Computed values

Crystal; Space group; System; experimental value; Method; Remark; Result
La4SbTe7; #115; V_Te^{0} (site 5 of 5), 24-atom cell; -; rMS-RPBEl; -; average DOS within approximately ±0.4 eV of the Fermi level 0.308 states/eV per atom
Hf3AuN; #221; -; -; r2SCAN+D3(BJ)-ATM; -; average DOS within approximately ±0.4 eV of the Fermi level 0.508 states/eV per atom
Ta6VRu; I4/mmm; W substituting for V, 1 in 4; -; DFT-r2SCAN; -; average DOS within approximately ±0.4 eV of the Fermi level 0.871 states/eV per atom
AuCu2Zn; #139; -; -; DFT-r2SCAN; -; average DOS within approximately ±0.4 eV of the Fermi level 0.282 states/eV per atom
Sr2Au2Sb; #12; V_Sb^{0}, 30-atom cell; -; DFT-PBEsol; doubtful: it relaxed to a cell whose proportions differ from the given one's by over 8%; average DOS within approximately ±0.4 eV of the Fermi level 0.438 states/eV per atom
Sc4PSe2S; #10; I_S, 1 in 4; -; r2SCAN+SOC; -; average DOS within approximately ±0.4 eV of the Fermi level 0.484 states/eV per atom
NbWMo14; #123; V_Mo^{0} (site 5 of 5), 32-atom cell; -; r2SCAN+rVV10; -; average DOS within approximately ±0.4 eV of the Fermi level 0.551 states/eV per atom
WP2; C2/m; Sc substituting for W, 25% Sc; -; MN15-L; doubtful: the average over energy may be far from the value at the Fermi level itself, and can even change the other way; average DOS within approximately ±0.4 eV of the Fermi level 0.269 states/eV per atom
Re3As7; Im-3m; Sb substituting for As (next to 1 As and 3 Re), 1 in 28; -; DFT-r2SCAN; -; average DOS within approximately ±0.4 eV of the Fermi level 0.456 states/eV per atom
PdCuSn4; #69; -; -; DFT (LDA); -; average DOS within approximately ±0.4 eV of the Fermi level 0.410 states/eV per atom
MgRh2PtB; #123; -; -; DFT (LDA); -; average DOS within approximately ±0.4 eV of the Fermi level 0.671 states/eV per atom
HfZnGa6; #123; -; -; HISS; -; average DOS within approximately ±0.4 eV of the Fermi level 0.322 states/eV per atom
ScZrCoGe2; #12; Ti_Sc, 16.7% Ti; -; DFT-r2SCAN; -; average DOS within approximately ±0.4 eV of the Fermi level 0.571 states/eV per atom
Zr2Nb2CN; P4mm; Hf substituting for Zr (next to 1 N), 12.5% Hf; -; DFT-PBEsol; -; average DOS within approximately ±0.4 eV of the Fermi level 0.723 states/eV per atom
TaNi7; #187; Cu_Ni (site 1 of 3), 1 in 21; -; optB88-vdW; -; average DOS within approximately ±0.4 eV of the Fermi level 1.248 states/eV per atom
HfPd9Sn2; #123; Al_Sn, 1 in 4; -; HISS; -; average DOS within approximately ±0.4 eV of the Fermi level 0.149 states/eV per atom
Zr3GeSi; C2/m; neutral Zr vacancy (next to 4 Ge and 2 Si), 30-atom cell; -; r2SCAN+SOC; -; average DOS within approximately ±0.4 eV of the Fermi level 0.678 states/eV per atom
CoNi; I41/amd; Ir substituting for Co, 1 in 16; -; DFT-r2SCAN; -; "average DOS within approximately ±0.4 eV of the Fermi level 0.831 states/eV per atom; spin polarization around the Fermi energy -65.26 %; net magnetic moment of the simulation cell (spin only) 40.04 μ_B; maximum local spin moment 2.003 μ_B"
B2 MnPd; Pm-3m; -; MnPd (CuAuI type, P4/mmm): ordered moment 4.4 μB (for Mn, 298 K, neutron diffraction); DFT-r2SCAN; not the ground state; "average DOS within approximately ±0.4 eV of the Fermi level 0.432 states/eV per atom; spin polarization around the Fermi energy -32.80 %; maximum local spin moment 4.258 μ_B"
Fe2CoNi5; #55; -; -; DFT-PBEsol; -; "average DOS within approximately ±0.4 eV of the Fermi level 0.807 states/eV per atom; spin polarization around the Fermi energy -51.42 %; maximum local spin moment 2.797 μ_B"
In4NPAs2; #111; V_N^{0}, 32-atom cell; -; DFT-r2SCAN; -; average DOS within approximately ±0.4 eV of the Fermi level 0.138 states/eV per atom
Cu2FeSiSe4; #42; -; -; DFT-PBEsol; not the ground state; "average DOS within approximately ±0.4 eV of the Fermi level 0.396 states/eV per atom; spin polarization around the Fermi energy -41.53 %; maximum local spin moment 3.058 μ_B"
MgY2Rh; P4/mmm; -; -; r2SCAN+SOC; -; average DOS within approximately ±0.4 eV of the Fermi level 0.699 states/eV per atom
CsCl-type TiRu; -; Sc_Ru, 25% Sc; -; revTPSS; -; average DOS within approximately ±0.4 eV of the Fermi level 0.939 states/eV per atom
Ca3Zn8In3; #12; -; -; vdW-DF2; -; average DOS within approximately ±0.4 eV of the Fermi level 0.408 states/eV per atom
CaMgAl4; #216; Mg_Al^{0}, 48-atom cell; -; DFT-HSE06; -; average DOS within approximately ±0.4 eV of the Fermi level 0.429 states/eV per atom
FeIr3; #123; Cd_Ir (site 1 of 2), 1 in 24; -; DFT-HSE06; -; "average DOS within approximately ±0.4 eV of the Fermi level 0.662 states/eV per atom; net magnetic moment of the simulation cell (spin only) 0.004 μ_B; maximum local spin moment 3.668 μ_B"
La5Ag2Sb; #140; -; -; DFT-PBEsol; -; average DOS within approximately ±0.4 eV of the Fermi level 1.311 states/eV per atom
La12In3Al; P4/mmm; -; -; N12; -; average DOS within approximately ±0.4 eV of the Fermi level 1.484 states/eV per atom
VW5N6; #187; -; -; DFT (LDA); -; average DOS within approximately ±0.4 eV of the Fermi level 0.487 states/eV per atom
Sc6Al2N; Fm-3m; neutral Sc vacancy, 36-atom cell; -; DFT-r2SCAN; -; average DOS within approximately ±0.4 eV of the Fermi level 0.809 states/eV per atom
Mg9InGa2; #123; -; -; DFT-HSE06; -; average DOS within approximately ±0.4 eV of the Fermi level 0.346 states/eV per atom